Simulation summary

Q: What does PBEsol ΔSCF on r2SCAN+rVV10 geometries give for a C atom (bonded to 3 H and Si; one of 3 alike) of intact adsorbed SiHMe3 on bare β-Si3N4(0001) (coverage 0.67 per nm²) (remark: its lab check passed, but had no case like this; the surface is metastable, as it has a lower form; at best metastable, as a reacted form is lower)?
A: The core-level C 1s binding energy (from the vacuum level of the adsorbate-free surface, calibrated to one measured line) is 290.11 eV.

Q: What does HSE06 ΔSCF on r2SCAN+rVV10 geometries give for a C atom (bonded to 2 H and 2 C; one of 4 alike) of intact adsorbed HexSH on OH-terminated amorphous Al2O3 (7.2 OH nm⁻²) (coverage 0.45 per nm²) (remark: its lab check passed, but had no case like this; one small patch, and a learned potential made the glass; the surface is metastable, as it has a lower form)?
A: The core-level C 1s binding energy (from the vacuum level of the adsorbate-free surface, calibrated to one measured line) is 290.18 eV.

Q: What does PBEsol ΔSCF on r2SCAN+rVV10 geometries give for a surface C atom (bonded to 3 H, and to O of the adsorbate; 3.1 Å above the adsorbate-free surface's top heavy atom) beside reacted RuO4 (turned into CH3O4Ru (with CH3 from the slab, on Si)) on α-cristobalite SiO2(101) surface with 4.9 Si-CH3 groups per nm² (coverage 0.61 per nm²) (remark: its lab check passed, but had no case like this; other products may be lower)?
A: The core-level C 1s binding energy (from the vacuum level of the adsorbate-free surface, calibrated to one measured line) is 291.85 eV.

Q: What does PBEsol ΔSCF on r2SCAN+rVV10 geometries give for a C atom (in C2H6Al; bonded to 3 H and Al) of reacted AlMe2Cl (split into C2H6Al (on F, O and Zn) and Cl (on Zn)) on fluorinated wurtzite ZnO(10-10), with 11.9 F per nm² (coverage 0.75 per nm²) (remark: its lab check passed, but had no case like this; the surface is metastable, as it has a lower form; other products may be lower)?
A: The core-level C 1s binding energy (from the vacuum level of the adsorbate-free surface, calibrated to one measured line) is 289.01 eV.

Q: What does r2SCAN ΔSCF on r2SCAN+rVV10 geometries give for a C atom (in C10H9Ru; bonded to 2 C and Ru, and to Pt of the surface) of the adsorbed product of the step RuCp2 → C10H9Ru* + H* (RuCp2 dissociates at a C-H bond of a ring) on (2×2)-O_fcc/Pt(111) at θ_O = 0.25 (coverage 0.94 per nm²) (remark: its lab check passed, but had no case like this; the program warned about the relaxation's electronic state; the product may have lower forms)?
A: The core-level C 1s binding energy (from the Fermi level, calibrated to one measured line) is 284.29 eV.

Task: estimate the r2SCAN ΔSCF on r2SCAN+rVV10 geometries result for a C atom (bonded to 3 H and Al, and to Hf of the surface) of intact adsorbed AlMe3 on bare m-HfO2(-111) surface (coverage 0.76 per nm²) (remark: its lab check passed, but had no case like this).
Answer: core-level C 1s binding energy (from the vacuum level of the adsorbate-free surface, calibrated to one measured line) 288.63 eV

Task: estimate the PBEsol ΔSCF on r2SCAN+rVV10 geometries result for a C atom (bonded to 3 H and C; C-C 1.47 Å) of intact adsorbed acetylacetone (enol) on AlN(0001), with three F for every four top Al atoms (coverage 1.00 per nm²) (remark: its lab check passed, but had no case like this; the slab has an unscreened polarization field; the slab's own field lowers the top's lines by roughly 0.55 eV against the substrate's; a bond of the surface opens).
Answer: core-level C 1s binding energy (from the vacuum level of the adsorbate-free surface, calibrated to one measured line) 290.58 eV

Task: estimate the PBEsol ΔSCF on r2SCAN+rVV10 geometries result for a C atom (bonded to 3 H and C; one of 9 alike) of intact adsorbed Ta(NtBu)(NEt2)3 on bare Ru(0001) (coverage 0.63 per nm²) (remark: its lab check passed, but had no case like this; a charge-transfer final state, so the main line may lie higher).
Answer: core-level C 1s binding energy (from the Fermi level, calibrated to one measured line) 285.10 eV

Q: What does PBEsol ΔSCF on r2SCAN+rVV10 geometries give for a C atom (in C2H6N; bonded to 3 H and N; one of 2 alike) of reacted Sn(NMe2)4 (split into C6H18N3Sn (on Cu) and C2H6N (on Cu)) on bare Cu(111) (coverage 0.67 per nm²) (remark: its lab check passed, but had no case like this; other products may be lower)?
A: The core-level C 1s binding energy (from the Fermi level, calibrated to one measured line) is 284.92 eV.

Task: estimate the HSE06 ΔSCF on r2SCAN+rVV10 geometries result for a C atom (bonded to H, 2 C and Mg; one of 5 alike) of intact adsorbed MgCp2 on hydroxylated monoclinic ZrO2(-111) surface (4.5 bridging OH/nm²) (coverage 0.75 per nm²) (remark: its lab check passed, but had no case like this; partly dissociated, with a bond stretched by over 18%; a bond of the surface opens).
Answer: core-level C 1s binding energy (from the vacuum level of the adsorbate-free surface, calibrated to one measured line) 288.15 eV

Q: What does PBEsol ΔSCF on r2SCAN+rVV10 geometries give for a C atom (in C12H29N3Ta; bonded to 3 H and C; 4.4 Å above the adsorbate-free surface's top heavy atom; one of 5 alike) of reacted Ta(NtBu)(NEt2)3 (split into C12H29N3Ta (on Si) and C4H10N (on Si)) on bare Si(100), with buckled dimers (p(2×2)) (coverage 0.42 per nm²) (remark: its lab check passed, but had no case like this; other products may be lower)?
A: The core-level C 1s binding energy (from the vacuum level of the adsorbate-free surface, calibrated to one measured line) is 290.61 eV.

Task: estimate the r2SCAN ΔSCF on r2SCAN+rVV10 geometries result for a C atom (in CO; bonded to O, and to Co of the surface) of the adsorbed product of the step CCTBA → CO* + C11H10Co2O5* (CCTBA dissociates at its Co-C bond) on bare Co(0001) (coverage 1.19 per nm²) (remark: its lab check passed, but had no case like this; the product may have lower forms).
Answer: core-level C 1s binding energy (from the Fermi level, calibrated to one measured line) 285.68 eV

Q: What does r2SCAN ΔSCF on r2SCAN+rVV10 geometries give for a C atom (bonded to 3 H and N; C-N 1.48 Å; one of 2 alike) of intact adsorbed AlH3(NMe3) on (2×2)-O_fcc/Ir(111) at θ_O = 0.25 (coverage 0.98 per nm²) (remark: its lab check passed, but had no case like this; at best metastable, as a reacted form is lower)?
A: The core-level C 1s binding energy (from the Fermi level, calibrated to one measured line) is 284.87 eV.

Q: What does PBEsol ΔSCF on r2SCAN+rVV10 geometries give for a C atom (bonded to 3 H, and to Ti of the surface) of intact adsorbed CH3 on bare (100) face of TiN (coverage 0.86 per nm²) (remark: its lab check passed, but had no case like this; the hole is probably overscreened in this small cell)?
A: The core-level C 1s binding energy (from the Fermi level, calibrated to one measured line) is 283.13 eV.

Task: estimate the PBEsol ΔSCF on r2SCAN+rVV10 geometries result for a C atom (bonded to O, and to Ti of the surface) of intact adsorbed CO on clean (101)-oriented anatase-type TiO2 surface (coverage 0.86 per nm²) (remark: less sure, as electrons probably drifted into a level that the hole pulls down).
Answer: core-level C 1s binding energy (from the vacuum level of the adsorbate-free surface, calibrated to one measured line) 294.09 eV

Q: What does HSE06 ΔSCF on r2SCAN+rVV10 geometries give for a C atom (bonded to 3 H and N; one of 6 alike) of intact adsorbed HfCp(NMe2)3 on Si0.5Ge0.5(100)-p(2×2) (clean, asymmetric-dimer model) (coverage 0.82 per nm²) (remark: its lab check passed, but had no case like this; one random arrangement of the alloy; partly dissociated, with a bond stretched by over 18%; at best metastable, as a reacted form is lower)?
A: The core-level C 1s binding energy (from the vacuum level of the adsorbate-free surface, calibrated to one measured line) is 290.06 eV.

Task: estimate the PBEsol ΔSCF on r2SCAN+rVV10 geometries result for a C atom (bonded to H, 2 C and Mg; one of 7 alike) of intact adsorbed MgCp2 on bare (110) face of GaAs (coverage 0.74 per nm²) (remark: its lab check passed, but had no case like this; partly dissociated, with a bond stretched by over 18%).
Answer: core-level C 1s binding energy (from the vacuum level of the adsorbate-free surface, calibrated to one measured line) 289.02 eV

Task: estimate the r2SCAN ΔSCF on r2SCAN+rVV10 geometries result for a C atom (in C3H9Si; bonded to 3 H and Si, and to Ta of the surface; one of 2 alike) of reacted SiMe3Cl (split into C3H9Si (on Ta) and Cl (on Ta)) on adsorbate-free Ta(110) (coverage 0.81 per nm²) (remark: its lab check passed, but had no case like this; other products may be lower).
Answer: core-level C 1s binding energy (from the Fermi level, calibrated to one measured line) 283.91 eV

Task: estimate the HSE06 ΔSCF on r2SCAN+rVV10 geometries result for a C atom (in C2H5; bonded to 3 H and C) of reacted AlEt3 (split into C4H10Al (on Cu and O) and C2H5O (with O from the slab, with no bond to the surface)) on bare (111) face of Cu2O (coverage 0.81 per nm²) (remark: its lab check passed, but had no case like this; another termination may be more stable; the surface is metastable, as it has a lower form; other products may be lower).
Answer: core-level C 1s binding energy (from the vacuum level of the adsorbate-free surface, calibrated to one measured line) 290.03 eV

Task: estimate the RPBE ΔSCF on r2SCAN+rVV10 geometries result for a C atom (bonded to 2 H and 2 C, and to W of the surface) of intact adsorbed tricarbonyl(1,3-cyclohexadiene)ruthenium on adsorbate-free W(110) (coverage 0.88 per nm²) (remark: its lab check passed, but had no case like this; partly dissociated, with a bond stretched by over 18%).
Answer: core-level C 1s binding energy (from the Fermi level, calibrated to one measured line) 285.07 eV

Task: estimate the r2SCAN ΔSCF on r2SCAN+rVV10 geometries result for a C atom (in C2H6Ga; bonded to 3 H and Ga; one of 2 alike) of the adsorbed product of the step Ge-H* + GaMe3 → Ge-GaMe2* + CH4 on germanium (100) surface in the 2×1 reconstruction with one hydrogen atom bonded to each dimer atom (coverage 0.78 per nm²) (remark: its lab check passed, but had no case like this; the product may have lower forms).
Answer: core-level C 1s binding energy (from the vacuum level of the adsorbate-free surface, calibrated to one measured line) 288.40 eV